* δ-TiH₂ (#225): DFT (r2SCAN) magnetization 0.12 T, degree of spin polarisation at the Fermi energy 11 %
* Ir₂YbBaN₂ (#115): DFT (r2SCAN) magnetization 0.048 T, degree of spin polarisation at the Fermi energy -65 %
* Ni₂₁Ti₂B₆ (#225): DFT (r2SCAN) magnetization 0.027 T, degree of spin polarisation at the Fermi energy -8 %
* PuPtBa₂O₆ (#12): DFT (r2SCAN) magnetization 0.14 T
* C₁₈H₂₈CuF₂N₄O₆ (#2): r2SCAN+rVV10 magnetization 0.022 T
* NiMn₂Hf₃ (#123): DFT (r2SCAN) magnetization 0.013 T, degree of spin polarisation at the Fermi energy -26 %
* ZrV4Mo (F-43m): DFT (r2SCAN) magnetization 0.035 T, degree of spin polarisation at the Fermi energy -7 %
* Zn₄AgLa₅ (#123): DFT (r2SCAN) magnetization 0.007 T, degree of spin polarisation at the Fermi energy 4 %
* Cu2PaF8 (I-42m): DFT (r2SCAN) magnetization 0.083 T, degree of spin polarisation at the Fermi energy -100 %
* AlCo₄Hf (#216): DFT (r2SCAN) magnetization 0.79 T, degree of spin polarisation at the Fermi energy -62 %
* Ni₂SrF₈ (#5): r2SCAN+U magnetization 0.17 T
* Pt₂NiFe₅ (#55): DFT (r2SCAN) magnetization 1.86 T, degree of spin polarisation at the Fermi energy -61 %
* CoCu₂BaSe₄ (#40): DFT (r2SCAN) magnetization 0.11 T, degree of spin polarisation at the Fermi energy 9 %
* Al₃MnY₂ (#166): DFT (r2SCAN) magnetization 0.34 T, degree of spin polarisation at the Fermi energy 35 %
* Sc5In2Ga2 (Cmce): DFT (r2SCAN) magnetization 0.030 T, degree of spin polarisation at the Fermi energy 22 %
* PuBaNa₂Br₈ (#10): r2SCAN+rVV10 magnetization 0.11 T
* Pt₃Co₂Fe₃ (#71): DFT (r2SCAN) magnetization 1.57 T, degree of spin polarisation at the Fermi energy -63 %
* FeMnMg₃₀O₃₂ (#47): r2SCAN+U magnetization 0.019 T
* BiBa₇S₅ (#63): r2SCAN+rVV10 magnetization 0.024 T, degree of spin polarisation at the Fermi energy 46 %
* PuNp₃Na₄Te₈ (#166): r2SCAN+rVV10 magnetization 0.38 T
* UMnBa₂Te₆ (#87): r2SCAN+rVV10 magnetization 0.18 T, degree of spin polarisation at the Fermi energy -35 %
* CuNi₁₄Si (#38): DFT (r2SCAN) magnetization 0.59 T, degree of spin polarisation at the Fermi energy -69 %
* MgCa₂Si₂ (#127): DFT (r2SCAN) magnetization 0.052 T, degree of spin polarisation at the Fermi energy 27 %
* MnAg₆Br₁₂ (#148): r2SCAN+U+rVV10 magnetization 0.087 T, degree of spin polarisation at the Fermi energy 17 %
* CsNa2MoF6 (P21/c): r2SCAN+U magnetization 0.21 T
* ZnAu₂NiBa₈ (#10): DFT (r2SCAN) magnetization 0.006 T, degree of spin polarisation at the Fermi energy 3 %
* Sn₃La₅Br (#193): DFT (r2SCAN) magnetization 0.081 T, degree of spin polarisation at the Fermi energy 90 %
* CoSeO₄·5H₂O (#2): r2SCAN+U+rVV10 magnetization 0.19 T
* Cu2V3(P5TeO20)(PO4) (P1): r2SCAN+U magnetization 0.081 T
* NpS₂O₈ (#12): DFT (r2SCAN) magnetization 0.27 T
* Mn₅LiBr₁₂ (#12): r2SCAN+U+rVV10 magnetization 0.59 T, degree of spin polarisation at the Fermi energy 100 %
* Fe3GaAl (R-3m): DFT (r2SCAN) magnetization 1.10 T, degree of spin polarisation at the Fermi energy -22 %